{"compound": "monoclinic TbWN₃", "space_group": "P2₁/m, No. 11", "method": "r2SCAN", "CBM effective mass [m₀]": 0.98}
{"compound": "tetragonal ammonium dihydrogen arsenate", "space_group": "I4̄2d, No. 122", "method": "r2SCAN", "CBM effective mass [m₀]": 0.52}
{"compound": "Na2Mg(SO3)2·2H2O", "space_group": "P-1", "method": "r2SCAN+rVV10", "CBM effective mass [m₀]": 1.20}
{"compound": "trigonal NaTl₃Mo₂O₈", "space_group": "P3̄m1, No. 164", "method": "r2SCAN", "CBM effective mass [m₀]": 2.20}
{"compound": "LiBaHf2F11", "space_group": "I4/m", "method": "r2SCAN", "CBM effective mass [m₀]": 10.00}
{"compound": "monoclinic Y₂CoRhO₆", "space_group": "P2₁/c, No. 14", "method": "r2SCAN+U", "CBM effective mass [m₀]": 1.80}
{"compound": "rhombohedral LiTb₂FeO₆", "space_group": "R3̄, No. 148", "method": "r2SCAN+U", "CBM effective mass [m₀]": 3.50}
{"compound": "rhombohedral TlRu(PO₄)₂", "space_group": "R3̄, No. 148", "method": "r2SCAN", "CBM effective mass [m₀]": 2.90}
{"compound": "monoclinic K₂InPuBr₆", "space_group": "P2₁/c, No. 14", "method": "r2SCAN+rVV10", "CBM effective mass [m₀]": 15.00}
{"compound": "CsCu2AtCl2", "space_group": "P21/m", "method": "r2SCAN+rVV10", "CBM effective mass [m₀]": 0.36}
{"compound": "triclinic C₂₂H₃₄CoN₂O₂₀Zn", "space_group": "P1̄, No. 2", "method": "r2SCAN+U+rVV10", "CBM effective mass [m₀]": 9.20}
{"compound": "C13H13BrN2O3", "space_group": "P-1", "method": "r2SCAN+rVV10", "CBM effective mass [m₀]": 6.60}
{"compound": "rhombohedral Rb₆PbBr₈", "space_group": "R3̄, No. 148", "method": "r2SCAN+rVV10", "CBM effective mass [m₀]": 2.40}
{"compound": "trigonal Eu₂SeBr₂", "space_group": "P3̄m1, No. 164", "method": "r2SCAN+rVV10", "CBM effective mass [m₀]": 0.47}
{"compound": "hexagonal BaSb", "space_group": "P6̄m2, No. 187", "method": "r2SCAN+rVV10", "CBM effective mass [m₀]": 0.14}
{"compound": "cubic Rb₂NaCrCl₆", "space_group": "Fm3̄m, No. 225", "method": "r2SCAN+U+rVV10", "CBM effective mass [m₀]": 1.80}